With DFT (r2SCAN), we obtain for a nanosheet of stannic sulfide (isotropic in-plane strain of +2.4%) an average nearest-neighbor distance of 2.599 Å, a thickness d from the bottommost to the topmost atom of 2.864 Å, a smallest first-neighbour distance of tin of 2.599 Å and a longest Sn bond length in the first coordination shell of 2.599 Å.
Calculations on B27 titanium monosilicide ([001]–[100] shear strain: +3.6%) with DFT (r2SCAN) yield an average nearest-neighbor distance of 2.471 Å, a smallest first-neighbour distance of titanium of 2.544 Å and a longest Ti bond length in the first coordination shell of 2.799 Å.
With DFT (PBEsol), we obtain for IrRhCoCu (P3m1) (spins tetrahedral) an average nearest-neighbor distance of 2.556 Å.
Calculations on a sheet of FeCoPI (+2% biaxial strain in its plane) with DFT (r2SCAN) yield an average nearest-neighbor distance of 2.240 Å and a thickness d from the bottommost to the topmost atom of 2.604 Å.
With DFT (r2SCAN), we obtain for MnAs2O6 (P-31m) (at the lattice parameters of MnSb2O6) an average nearest-neighbor distance of 1.971 Å and a mean distance between the arsenic site and the 6 closest atoms of 1.923 Å.
With DFT (r2SCAN), we obtain for Al2PtNi (P4/mmm) (at the lattice parameters of RhPtAl2) an average nearest-neighbor distance of 2.632 Å and a mean distance between the nickel site and the 12 closest atoms of 2.710 Å.
Calculations on In6Co (P4/mmm) (+2% [100] uniaxial strain, lateral dimensions fixed) with DFT (r2SCAN) yield an average nearest-neighbor distance of 2.839 Å, a smallest first-neighbour distance of indium of 2.687 Å and a longest In bond length in the first coordination shell of 3.436 Å.
Calculations on Lu6Se5 (C2/m) (biaxially strained by +1.6% in the (001) plane, cell otherwise fixed) with DFT (r2SCAN) yield an average nearest-neighbor distance of 2.814 Å, a smallest first-neighbour distance of lutetium of 2.811 Å and a longest Lu bond length in the first coordination shell of 2.961 Å.
Calculations on CrRbSe2 (R-3m) (at the lattice parameters of CsCrSe2) with DFT (PBEsol) yield an average nearest-neighbor distance of 2.794 Å and a mean distance between the rubidium site and the 12 closest atoms of 3.646 Å.
Calculations on InPd2Ta (P4/mmm) (at the lattice parameters of ZrPd2In) with DFT (r2SCAN) yield an average nearest-neighbor distance of 2.820 Å and a mean distance between the tantalum site and the 14 closest atoms of 3.011 Å.
With DFT (r2SCAN), we obtain for ScInCS (P2/m) (+1.5% uniaxial strain along [001], other dimensions held) an average nearest-neighbor distance of 2.428 Å, a smallest first-neighbour distance of sulfur of 2.692 Å and a longest S bond length in the first coordination shell of 2.832 Å.
Calculations on La2RhIn8 (P4/mmm) (+0.75% shear strain between [001] and [110]) with DFT (r2SCAN) yield an average nearest-neighbor distance of 3.076 Å, a smallest first-neighbour distance of rhodium of 2.774 Å and a longest Rh bond length in the first coordination shell of 2.785 Å.
Calculations on Cu3Zr4 (I4/mmm) (at the lattice parameters of Ti4Cu3) with DFT (r2SCAN) yield an average nearest-neighbor distance of 2.576 Å and a mean distance between the Zr site and its first-shell neighbors of 2.879 Å.
Calculations on AlIn5P6 (Pm) (biaxially strained by +2.25% in the (010) plane, cell otherwise fixed) with hybrid DFT (HSE06) yield an average nearest-neighbor distance of 2.524 Å, a smallest first-neighbour distance of indium of 2.558 Å and a longest In bond length in the first coordination shell of 2.641 Å.
Calculations on Zn5MgO6 (C222) (biaxially strained by +1.6% in the (010) plane, cell otherwise fixed) with DFT (r2SCAN) yield an average nearest-neighbor distance of 1.991 Å, a smallest first-neighbour distance of oxygen of 1.983 Å and a longest O bond length in the first coordination shell of 2.000 Å.
With DFT (r2SCAN), we obtain for Hg5SeTe4 (I-4m2) (+3.6% shear strain between [001] and [110]) an average nearest-neighbor distance of 2.796 Å, a smallest first-neighbour distance of selenium of 2.711 Å and a longest Se bond length in the first coordination shell of 2.737 Å.